When H_i near the Si₃N₄/GaN interfaces (polar faces of GaN) (N-face (0001̄) GaN/Si₃N₄ interface 2, 4.9 Å on the GaN side, bonded to 1 N in charge state +1, to 3 Ga in charge state -1) is calculated with TASK (remark: one site in one model; a metastable level in HSE06; the same calculation in HSE06 missed its lab check), the ε(0/-1) − E_VBM, GaN is 1.46 eV.

When an N vacancy with added H near the interface of SiO₂ on the polar faces of GaN (3.9 Å deep in GaN, interface 1, Ga-face (0001) GaN/SiO₂) is calculated with HISS (remark: one site in one model; a metastable level in HSE06; the passivant doesn't stay bonded at the defect; the same calculation in HSE06 missed its lab check), the ε(+2/+1) − E_VBM, GaN is 2.84 eV.